DFT results

With WC, we obtain for As4Se3O4 in Amm2 a density of states within about 0.4 eV of the Fermi level of 0.092 states/eV per atom. Calculations on Co3Pt3Ni2 in Fmmm with DFT-LDA yield a density of states within about 0.4 eV of the Fermi level of 1.385 states/eV per atom, a spin polarisation near the Fermi level of -55.29 % and a largest spin moment on one atom of 1.877 μB. Calculations on Ti3Bi in P63/mmc with GGA-PBEsol yield a density of states within about 0.4 eV of the Fermi level of 1.350 states/eV per atom and a highest zone-centre vibration of the computed cell of 253.0 cm⁻¹. With rVV10, we obtain for Ti4Ta4SeS3 in I4mm a density of states within about 0.4 eV of the Fermi level of 0.596 states/eV per atom, a shear modulus (Hill average) of 51.00 GPa, a Young's modulus (Hill average) of 124.3 GPa, a highest zone-centre vibration of the computed cell of 337.2 cm⁻¹, an energy of mixing from TiTaSe and TiTaS in the P4/nmm structure of 2.167 meV/atom and a Poisson's ratio (Hill average) of 0.218. With HSE12s, we obtain for cubic ZrN a density of states within about 0.4 eV of the Fermi level of 0.268 states/eV per atom. Calculations on orthorhombic Cu2GeSe3 with mBEEF yield a density of states within about 0.4 eV of the Fermi level of 0.165 states/eV per atom. Calculations on Pb2GeSn in R-3m with BEEF-vdW yield a density of states within about 0.4 eV of the Fermi level of 0.288 states/eV per atom. Calculations on WV3S8 in P-6m2 (using the WMo3S8 cell parameters) with HLE17 yield a density of states within about 0.4 eV of the Fermi level of 0.137 states/eV per atom, a spin polarisation near the Fermi level of 73.22 % and a largest spin moment on one atom of 1.423 μB.